Computed values

r2SCAN predicts that strontium niobium tungsten oxide (SrNbWO6) (space group #31) has a mean atomic volume of 13 Å³ per atom.

r2SCAN+U gives zinc cobalt oxide (Zn5Co2O8) (space group #8) a mean atomic volume of 11 Å³ per atom.